Simulation summary

reaction Ti(N(CH3)2)2Cl2* → Ti(N(CH3)2)Cl2* + N(CH3)2* on Si-terminated C49-TiSi2(021) (axes a < c < b) / rev-vdW-DF2 / Ti-N distance in the transition state (breaking bond) 3.33 Å / magnitude of the transition state's imaginary frequency (rigid slab) 92 cm-1 / net Bader charge on the adsorbate in the transition state -1.03 e / zero-point correction to the forward barrier -0.01 eV